Sn$_{3}$Ba$_{2}$S$_{8}$ [C2/m]
functional: DFT-HSE06
theoretical bandgap: 1.95 eV

MnYTeO$_{6}$ [C2/c]
functional: DFT-HSE06
theoretical bandgap: 3.20 eV